Calculated properties

When tetragonal SrHfO3 in I4/mcm is calculated with r²SCAN, the formation energy is -3.6 eV per atom. When SrHfO3 (monoclinic) is measured, the formation enthalpy is -1827 kJ/mol.
We ran r2SCAN+U on Gd4Mo4O11 in Pbam and found that its formation energy is -2.8 eV per atom.
When Y5AsSe4 in Immm is calculated with r2SCAN+rVV10, the formation energy is -2.0 eV per atom.
We ran HSE06 on Ba2BiInS5 in Cmc21 and found that its formation energy is -1.4 eV per atom.